Calculated properties

formula & space group & case & method & remark & ΔE$_{sub}$ [eV] \\
\hline
LaCu$_4$Ga & F$\bar{4}$3m, cubic & Au replacing Cu, 1 in 16 & PBEsol & - & -0.47 \\
MgRu$_6$As$_4$ & P$\bar{6}$m2, hexagonal & Au replacing Ru (4-fold site), 1 in 18 & PBEsol & - & 0.60 \\
diiron boride & I4/mcm, tetragonal & Pt replacing Fe, 1 in 16 & OFR2 & doubtful: it includes the strain energy of another functional's geometry & 0.60 \\
AgCuHgSiSe4 & I-4 & Zn substituting for Hg, 1 in 4 & r²SCAN & - & -0.80 \\